| Compound | Symmetry | Method | Maximum principal index of refraction at λ = 1550 nm |
|---|---|---|---|
| Cd$_3$MgGe$_2$Te$_3$Se$_3$ | R3m | r2SCAN+rVV10 with the gap of HSE06, with independent particles | 3.75 |
| GaAgSi$_2$As$_4$ | I$\bar{4}$ | r2SCAN with the gap of HSE06, with independent particles | 3.88 |
| SnRhZrLi | F$\bar{4}$3m | r2SCAN+rVV10 with the gap of HSE06, with independent particles | 4.08 |
| GaCuSi$_2$As$_4$ | I$\bar{4}$ | r2SCAN with the gap of HSE06, with independent particles | 3.62 |